Q: What does HSE06 give for Hf2ZrSnO8 (hafnium zirconium tin oxide) (P-42m)?
A: The CBM effective mass is 1.15 m_0.

Q: What does r2SCAN+D3(BJ) give for In2Po5 (C2/m)?
A: The CBM effective mass is 0.09 m_0.

Task: estimate the r2SCAN result for ordered Rb0.5K0.5N3 (I422).
Answer: CBM effective mass 1.18 m_0

Task: estimate the PBEsol result for Rb2PdH4 (rubidium palladium hydride) (P42/mnm).
Answer: CBM effective mass 0.97 m_0

Task: estimate the r2SCAN result for AuAsO4 (I-4).
Answer: CBM effective mass 2.10 m_0

Task: estimate the HSE06 result for Cs2GeBr6 (Fm-3m).
Answer: CBM effective mass 0.50 m_0

Q: What does HSEsol give for Ga2AlB2As5 (R3m)?
A: The CBM effective mass is 0.23 m_0.

Task: estimate the PBEsol result for Cs2InCrI2Cl4 (I4/mmm) (remark: doubtful).
Answer: CBM effective mass 0.20 m_0